First-principles data

monoclinic hafnium oxide (space group P2_1/c, #14), Ag_Hf defect, charge 0, spin 1/2, about C1 symmetry, nucleus: Ag with 4 O at 1.94 to 2.01 Å, part of the defect, 3.0 Å from the atom with the most spin by HSE (remark: transition-metal guests' couplings missed their lab check) -> isotropic ¹⁰⁷Ag hyperfine coupling a 2.48 MHz, axial ¹⁰⁷Ag hyperfine coupling b (A∥ = a + 2b) -0.48 MHz
zinc oxide, Ag_Zn-Li_Zn, charge 0, spin 1, about Cs symmetry, nucleus: Ag with 4 O at 2.10 to 2.12 Å, part of the defect and with the most spin by r2SCAN on HSE06 geometries (remark: transition-metal guests' couplings missed their lab check; the orbital term is left out, and may be large) -> isotropic ¹⁰⁷Ag hyperfine coupling a 68.9 MHz, axial ¹⁰⁷Ag hyperfine coupling b (A∥ = a + 2b) -7.71 MHz